| compound | system | method | remark | result |
|---|---|---|---|---|
| interstitial H in amorphous In2O3 (in cells of 150 atoms) | 150-atom sample no. 4, Fermi level at the conduction band minimum, against ½H2 | r²SCAN | a learned potential made the glass; not checked against measurements; the trap may ionise in a larger cell; includes a lasting rearrangement of the glass | most-stable-site formation energy (charge -1, OH plus two adjacent trapped electrons) 0.58 eV |
| H_i defect in amorphous Ga-Zn oxide, cation ratio Ga:Zn = 2:1 | 168-atom sample no. 4, Fermi level at the conduction band minimum, against ½H2 | HISS | a learned potential made the glass; not checked against measurements | formation energy E^f[X^q] of the lowest-energy site, q = +1 -0.33 eV |
| H_i defect in amorphous In-Hf oxide, cation ratio In:Hf = 5:1 | 155-atom sample no. 4, Fermi level at the conduction band minimum, against ½H2 | DD-PBE0 | a learned potential made the glass; not checked against measurements; includes a lasting rearrangement of the glass | most-stable-site formation energy (charge -1, OH plus two adjacent trapped electrons) -1.10 eV |
| H_i defect in amorphous In-Mg oxide, cation ratio In:Mg = 5:1 | 145-atom sample no. 6, Fermi level at the conduction band minimum, against ½H2 | r²SCAN | a learned potential made the glass; not checked against measurements; the trap may ionise in a larger cell | most-stable-site formation energy (charge -1, OH plus two adjacent trapped electrons) 0.59 eV |